formula, case, method, remark, initial-state Zn 1s core-level binding energy shift relative to the Zn average in the defect-free film [eV], initial-state Zn 1s core-level binding energy shift relative to the same atom in the defect-free structure [eV]
amorphous InGaZnO4 of low density (4.75 g/cm³), "Zn atom (bonded to 4 O; 2.94 Å from the defect) at an O vacancy holding one H (charge -1; as H on metal; the missing O was bonded to 1 In and 2 Ga; nearest metals Ga at 1.6 Å, Ga at 1.8 Å, In at 2.3 Å, Zn at 3.2 Å and Zn at 3.2 Å)", DFT-r2SCAN, "not checked against measurements; a learned potential made the glass; metals trap two of the electrons, and in HSE06 such forms are almost never as stable as charge +1; without the cell's charged background, about 0.2 eV higher per unit of positive charge; with the core hole its sign may differ", -0.17, -0.30